DFT results

EAM (force field) predicts that Zr4AgCu in P4/mmm (remark: doubtful: it relaxed to a cell whose proportions differ from the given one's by over 8%) has a Voigt–Reuss–Hill shear modulus of 32.97 GPa, a polycrystalline Young's modulus (Hill) of 89.76 GPa, a C11 of 124.4 GPa, a C12 of 90.43 GPa, a C13 of 104.5 GPa and a C33 of 131.4 GPa.
PET-OMat-S (machine-learned potential) predicts that HfPSe in Immm has a Voigt–Reuss–Hill shear modulus of 62.85 GPa, a polycrystalline Young's modulus (Hill) of 157.2 GPa, a Poisson's ratio ν_H in the Hill approximation of 0.250, a polycrystalline P-wave velocity of 4.749 km/s, a transverse acoustic velocity v_T in polycrystalline form of 2.741 km/s and a Debye temperature from elastic wave velocities of 339.0 K.
MACE-MPA-0 (machine-learned potential) gives MnFeB2 in Amm2 a Voigt–Reuss–Hill shear modulus of 189.8 GPa, a polycrystalline Young's modulus (Hill) of 437.4 GPa, a Poisson's ratio ν_H in the Hill approximation of 0.153, a polycrystalline P-wave velocity of 8.098 km/s, a transverse acoustic velocity v_T in polycrystalline form of 5.184 km/s and a Debye temperature from elastic wave velocities of 855.6 K.
MACE-MPA-0+D3(BJ) (machine-learned potential) gives In4AlAs2Sb3 in Cm a Voigt–Reuss–Hill shear modulus of 19.04 GPa, a polycrystalline Young's modulus (Hill) of 50.74 GPa, a highest Γ-point phonon frequency of the simulation cell of 307.0 1/cm, a Poisson's ratio ν_H in the Hill approximation of 0.332, an empirical Vickers hardness estimate of 2.875 GPa and a polycrystalline P-wave velocity of 3.747 km/s.
PET-MAD-S 1.6 (machine-learned potential) gives Sc3Zn2Al in P-3m1 a Voigt–Reuss–Hill shear modulus of 44.73 GPa, a polycrystalline Young's modulus (Hill) of 111.5 GPa, a C11 of 148.4 GPa, a C12 of 43.94 GPa, a C13 of 26.46 GPa and a C33 of 167.8 GPa.
PET-MAD-S 1.6 (machine-learned potential) gives KRb3Ag4Se4 in I4mm a Voigt–Reuss–Hill shear modulus of 13.13 GPa, a polycrystalline Young's modulus (Hill) of 33.99 GPa, a highest Γ-point phonon frequency of the simulation cell of 138.9 1/cm, a ΔH_mix relative to KAgSe (P4/nmm) and RbAgSe (P4/nmm) of 2.325 meV/atom, a Poisson's ratio ν_H in the Hill approximation of 0.294 and a polycrystalline P-wave velocity of 2.947 km/s.
PET-OMAD-S (machine-learned potential) gives ScAgS2 in P-421m a Voigt–Reuss–Hill shear modulus of 37.04 GPa, a polycrystalline Young's modulus (Hill) of 95.62 GPa, a C11 of 122.1 GPa, a C12 of 53.17 GPa, a C13 of 58.71 GPa and a C33 of 101.9 GPa.
MACE-MPA-0 (machine-learned potential) gives Pt5Ga in C2/m a Voigt–Reuss–Hill shear modulus of 49.18 GPa, a polycrystalline Young's modulus (Hill) of 137.3 GPa, a Poisson's ratio ν_H in the Hill approximation of 0.396, a polycrystalline P-wave velocity of 3.910 km/s, a transverse acoustic velocity v_T in polycrystalline form of 1.620 km/s and a Debye temperature from elastic wave velocities of 219.2 K.
PET-OMAD-S (machine-learned potential) predicts that Ca3Si5 in P-62m has a Voigt–Reuss–Hill shear modulus of 43.62 GPa, a polycrystalline Young's modulus (Hill) of 101.8 GPa, a C11 of 109.0 GPa, a C12 of 12.30 GPa, a C13 of 28.23 GPa and a C33 of 104.5 GPa.
r²SCAN predicts that LuBiV2O8 in I-4 has a Voigt–Reuss–Hill shear modulus of 59.21 GPa, a polycrystalline Young's modulus (Hill) of 157.3 GPa, a C11 of 247.8 GPa, a C12 of 127.6 GPa and a C13 of 105.5 GPa.
PET-OMAD-S (machine-learned potential) gives Ge5S4Se in R-3m a Voigt–Reuss–Hill shear modulus of 36.47 GPa, a polycrystalline Young's modulus (Hill) of 93.16 GPa, a C11 of 117.3 GPa, a C12 of 36.77 GPa, a C13 of 55.78 GPa and a C33 of 95.46 GPa.
GGA-PBEsol gives Cs2TaSBr5 in I4mm a Voigt–Reuss–Hill shear modulus of 6.18 GPa, a polycrystalline Young's modulus (Hill) of 15.73 GPa, a C11 of 23.97 GPa, a C12 of 4.76 GPa and a C13 of 7.59 GPa.